- Pt2Se3Te (#156): LDA volume 20.8 Å³/atom
- (010)-oriented CoLiF4 surface (#14), 9.6 Å slab: PBE (remark: not the ground state) net moment 0.67 μB/atom